Task: estimate the r2SCAN+rVV10 with HSE06 band edges result for a vacant Zn site in Hg2ZnTe3 in Cc.
Answer: transition level above valence band (0/-1) 0.01 eV, transition level below conduction band (0/-1) 0.65 eV, transition level above valence band (-1/-2) 0.06 eV and transition level below conduction band (-1/-2) 0.60 eV

Q: What does DD-RSH-CAM give for N replacing O in ZnZrNb2O8 in P2 (2e site (0.28, 0.8, 0.81)) (remark: further charges may be stable)?
A: The transition level above valence band (+3/+1) is 2.52 eV, the transition level below conduction band (+3/+1) is 3.30 eV, the transition level above valence band (+1/0) is 2.65 eV, the transition level below conduction band (+1/0) is 3.17 eV, the transition level above valence band (0/-1) is 2.77 eV and the transition level below conduction band (0/-1) is 3.05 eV.

Q: What does r2SCAN meta-GGA give for the (101) facet of CaLaMgZn in P4mm (top layer Mg, then La)?
A: The work function is 3.2 eV.

Q: What does r2SCAN with HSE06 band edges give for S replacing O in monoclinic zirconium oxide (Wyckoff position 4e (0.43, 0.17, 0.66), at the chemical potential limit most favorable to the defect) (remark: further charges may be stable)?
A: The formation energy with Fermi level in mid gap is 2.09 eV.

Task: estimate the r2SCAN meta-GGA result for the (100) facet of K4ThMo4O16 in I41/a (top layer O (out of MoO), then K, O, Mo (out of MoO) and 2 O).
Answer: surface energy 0.4 J/m²

Task: estimate the r2SCAN meta-GGA result for the (011) facet of TiW in Pmmn (top layer TiW, then TiW).
Answer: work function 3.9 eV

Q: What does r2SCAN+rVV10 with HSE06 band edges give for Sn replacing Bi in skippenite (Bi2TeSe2) (defect formation energy minimized over growth conditions) (remark: further charges may be stable)?
A: The formation energy with Fermi level in mid gap is 0.22 eV.

Task: estimate the r2SCAN meta-GGA result for the (0001) facet of Pt3CuAg2 in P-3m1 (top layer Ag, then Pt and Ag).
Answer: work function 4.7 eV

Task: estimate the r2SCAN with HSE06 band edges result for Ge on Hg's site in Ag2HgGeS4 in Pc (in the growth that favours it most) (remark: further charges may be stable).
Answer: formation energy with Fermi level in mid gap 0.56 eV

Task: estimate the HSE06 hybrid DFT result for a defect pair of Ga on a lattice site and a Li interstitial in germanium-I.
Answer: binding energy (positive if they attract) (Fermi level at the valence band's top) 0.38 eV, binding energy (positive if they attract) (Fermi level at mid-gap) 0.38 eV, binding energy (positive if they attract) (Fermi level at the conduction band's bottom) 0.38 eV and binding energy (positive if they attract) (between neutral defects) 1.13 eV

Q: What does r2SCAN+rVV10 with HSE06 band edges give for Zr replacing Sb in rhombohedral antimony(III) iodide?
A: The transition level above valence band (-2/-3) is 2.37 eV and the transition level below conduction band (-2/-3) is 0.24 eV.

Q: What does r2SCAN meta-GGA give for the (010) facet of Cs4Zn3F10 in Cmce (top layer CsF, then Zn)?
A: The surface energy is 0.2 J/m².